Calculated properties

Na3TaSe4 [No. 114], (100) surface plane
functional: r²SCAN+rVV10
surface energy σ: 0.32 J m⁻²

InGa3Sb3As [No. 156]
functional: r²SCAN+rVV10
G: 33 GPa
E: 83 GPa

Li2Mg3Ti5O3N5F2 [No. 123], (001) surface plane
functional: r2SCAN
remark: on the MgO side of (001), next to Mg
H2 dissociation barrier starting from the gas-phase molecule at the r2SCAN level: 2.18 eV
transition-state (TS) energy for H2 splitting at the r2SCAN level: 2.18 eV
r2SCAN energy of H2 fragments coadsorbed on neighboring sites: 1.99 eV

T′-Pr2CuO4, (101) surface plane
functional: r²SCAN+U+rVV10
surface energy σ: 1.31 J m⁻²